Computed values

Crystal	System	Theory	Remark	Average polar displacement of Ca along a [angstrom]	Mean Ca polar displacement ⟨ub⟩ [angstrom]	Average Ca polar off-centering along c [angstrom]	P_ion (formal charges) [μC/cm2]
rock-salt CaO with 8 Sr for Ca in 16 formula units	one quasi-random cell, stress-free, space group P1, pseudocubic axes a ≤ b ≤ c	DFT (PBEsol)	not checked against measurements; includes local shifts around the defects	0.001	0.000	0.000	0.1